{"compound": "Tl2GeSe3", "space_group": "P-1", "method": "r²SCAN", "longest center-to-vertex distance in the Ge coordination polyhedron [Å]": 2.419}
{"compound": "La2LuNi9", "space_group": "No. 166", "method": "r²SCAN", "mean atomic volume [Å³ per atom]": 14.5}
{"compound": "TaTi2", "space_group": "No. 227", "method": "PET-OMat-S (machine-learned potential)", "formation energy from the elements [eV/atom]": 0.19}
{"compound": "SnO2 (tin dioxide)", "space_group": "No. 87", "system": "+2.25% shear deformation between [100] and [001]", "measured": "unstrained SnO2 (P42/mnm): band gap 3.6 eV (bulk)", "method": "GW (G0W0@r2SCAN)", "calculated smallest valence-to-conduction band gap at the same k-point [eV]": 4.000}
{"compound": "WCr10", "space_group": "No. 12", "method": "r2SCAN-L", "N(E) within ~0.4 eV of E_F [states/eV per atom]": 0.760}
{"compound": "PtNb2Se6", "space_group": "No. 12", "method": "LDA", "N(E) within ~0.2 eV of E_F [states/eV per atom]": 0.205}
{"compound": "NbRuCoAl", "space_group": "No. 47", "method": "LDA", "mean atomic volume [Å³ per atom]": 13.3}
{"compound": "SrAuZn2Ga", "space_group": "No. 107", "method": "HSE06", "frequency of the lowest Γ-point optical mode (negative values denote imaginary frequencies) [cm⁻¹]": 56.05}
{"compound": "TiMnPdCd", "space_group": "Pmmm", "system": "+1.5% biaxial strain in the (010) plane", "method": "r2SCAN+SOC", "remark": "doubtful", "net magnetization [Bohr magnetons per atom]": 0.40}
{"compound": "Mo4AlRuN2", "space_group": "No. 187", "system": "-0.5% axial strain in the [11-20] direction", "method": "MACE-MPA-0 (machine-learned potential)", "mean atomic volume [Å³ per atom]": 12.5}
{"compound": "CoCuAl2", "space_group": "No. 139", "system": "-1% axial strain in the [110] direction", "method": "PET-OMAD-S (machine-learned potential)", "ΔE vs. the undeformed cell [meV/atom]": 0.337, "σ (uniaxial, tension positive) [GPa]": -0.907}
{"compound": "SrRuO3 (SRO)", "space_group": "No. 74", "system": "biaxial ε_∥ = -1%, (010) plane", "measured": "unstrained SrRuO3 (orthorhombic): saturation moment per atom 0.28 μB (low temperature)", "method": "PBEsol", "net magnetization [Bohr magnetons per atom]": 0.34}